Q: What does DFT (PBEsol) give for Be<sub>3</sub>CdO<sub>4</sub> (Pm)?
A: The E<sub>form</sub> is -2.18 eV per atom.

Measurements on SiC (β, cubic, F-43m) find a formation enthalpy of -65.3 kJ/mol, or -0.338 eV/atom (298 K).
Q: What does rev-vdW-DF2 give for carborundum (R3m)?
A: The E<sub>form</sub> is 0.27 eV per atom.

Task: estimate the PET-OMat-S (machine-learned potential) result for PbSnSSe (Pmm2).
Answer: E<sub>form</sub> -0.48 eV per atom

Q: What does PET-OMat-S (machine-learned potential) give for C14 ScMn2 (P63/mmc)?
A: The E<sub>form</sub> is -0.18 eV per atom.

Q: What does DFT (PBE) give for CrAsP<sub>4</sub> (Pna2<sub>1</sub>)?
A: The E<sub>form</sub> is 0.04 eV per atom.

Q: What does DFT (PBEsol) give for cubic Laves phase HfZn<sub>2</sub>?
A: The E<sub>form</sub> is -0.24 eV per atom.

Task: estimate the PET-OMat-S (machine-learned potential) result for ordered W<sub>0.125</sub>Mo<sub>0.875</sub> (P2/m).
Answer: E<sub>form</sub> 0.00 eV per atom

Q: What does PET-OMat-S (machine-learned potential) give for Hf4Ir7Co (C2/m)?
A: The E<sub>form</sub> is -0.65 eV per atom.

Q: What does revTPSS give for TaV2N3 (Cm) (remark: doubtful: it includes the strain energy of another functional's geometry)?
A: The E<sub>form</sub> is -1.20 eV per atom.

Task: estimate the DFT (PBEsol) result for Au4InGe (R3).
Answer: E<sub>form</sub> -0.01 eV per atom

Task: estimate the DFT (LDA) result for Tl2LiSbI6 (#225).
Answer: E<sub>form</sub> -0.99 eV per atom

Q: What does PET-OMat-S (machine-learned potential) give for vacancy-ordered double perovskite cesium hexachlorostannate(IV) (Fm-3m)?
A: The E<sub>form</sub> is -1.72 eV per atom.

Q: What does DFT (PBE) give for La<sub>2</sub>Mn<sub>2</sub>RhSi<sub>5</sub> (Ibam)?
A: The E<sub>form</sub> is -0.64 eV per atom.

When HfO2 (phase not stated) is measured, the formation enthalpy is -273.6 kcal/mol, or -3.955 eV/atom (298.15 K, combustion calorimetry).
Task: estimate the revPBE result for rutile hafnium dioxide.
Answer: E<sub>form</sub> -3.28 eV per atom

Task: estimate the DFT (PBE) result for strontium metavanadate (Fm-3m).
Answer: E<sub>form</sub> -2.40 eV per atom

Task: estimate the DFT (PBEsol) result for LaYSc<sub>2</sub>O<sub>6</sub> (P4/mmm).
Answer: E<sub>form</sub> -3.29 eV per atom